First-principles data

CH₃O* → CH₃* + O* on Ru(0001) was studied in r2SCAN+rVV10//rev-vdW-DF2 (remark: not checked against measurements), where its ΔE of reaction with adsorbates at infinite separation equals -1.16 eV.

The reaction MoO2(acac)2 → C10H13MoO6* + H* (by C-H scission; MoO2(acac)2 = bis(acetylacetonato)dioxomolybdenum) at a full inhibitor layer of (dimethylamino)trimethylsilane (bound by SiMe3(NMe2) → SiC5H14N* + ½ H2; 2.0 per nm²) on bare Mo(110) surface (1.54 nm² supercell) was studied in rev-vdW-DF2//r2SCAN+rVV10 (remark: not checked against measurements; the inhibitors move aside, over an unknown barrier), where its energy change of reaction from isolated reactants to adsorbed products equals -4.58 eV.